Computed values

| Crystal | Symmetry | Functional | Calculated band gap [eV] |
|---|---|---|---|
| Sn$_3$Ga | Pm-3m, #221 | AM05 | 0.00 |